DFT results

When BeSiZr (space group P6_3/mmc, no. 194) is calculated with phonons alone in r2SCAN, at 300 K, the r2SCAN electron mean free path at 300 K is 31.4 nm. When B2CNd (space group Pbam, no. 55) is calculated with phonons alone in r2SCAN, at 300 K, the r2SCAN electron mean free path at 300 K is 7.7 nm. When STe2Y (space group Cmcm, no. 63) is calculated with phonons alone in r2SCAN, at 300 K, the r2SCAN electron mean free path at 300 K is 11.9 nm. When V2MoN3 (space group P-62m) is calculated with phonons alone in r2SCAN, at 300 K, the r2SCAN electron mean free path at 300 K is 10.5 nm. When N4Sc6Zn (space group I4/mmm, no. 139) is calculated with phonons alone in r2SCAN, at 300 K, the r2SCAN electron mean free path at 300 K is 9.9 nm. We ran phonons alone in r2SCAN, at 300 K on B2C2Ti3 (space group R-3m, no. 166) and found that its r2SCAN electron mean free path at 300 K is 26.9 nm. When Y2Au2In (space group P4/mbm) is calculated with phonons alone in r2SCAN, at 300 K, the r2SCAN electron mean free path at 300 K is 4.3 nm. When Al6Cu3Y2Zn8 (space group R-3m, no. 166) is calculated with phonons alone in r2SCAN, at 300 K, the r2SCAN electron mean free path at 300 K is 13.8 nm. We ran phonons alone in r2SCAN, at 300 K on Ge3Te4 (space group R-3m) and found that its r2SCAN electron mean free path at 300 K is 3.2 nm. We ran phonons alone in r2SCAN, at 300 K on Ga6Ge2Li2Ni9 (space group R-3m, no. 166) and found that its r2SCAN electron mean free path at 300 K is 10.2 nm. We ran phonons alone in r2SCAN, at 300 K on CuGa4Sc (space group I4/mmm, no. 139) and found that its r2SCAN electron mean free path at 300 K is 10.4 nm. When Al4Ga2NaPt (space group P4/mmm, no. 123) is calculated with phonons alone in r2SCAN, at 300 K, the r2SCAN electron mean free path at 300 K is 12.9 nm. We ran phonons alone in r2SCAN, at 300 K on KNaO6TaW (space group R-3m, no. 166) and found that its r2SCAN electron mean free path at 300 K is 11.8 nm. When Si7Zr4 (space group P-4m2, no. 115) is calculated with phonons alone in r2SCAN, at 300 K, the r2SCAN electron mean free path at 300 K is 10.2 nm. When BHf2Te MAX phase is calculated with phonons alone in r2SCAN, at 300 K, the r2SCAN electron mean free path at 300 K is 5.6 nm. When Al3Cu2Pr (space group P6/mmm, no. 191) is calculated with phonons alone in r2SCAN, at 300 K, the r2SCAN electron mean free path at 300 K is 12.0 nm.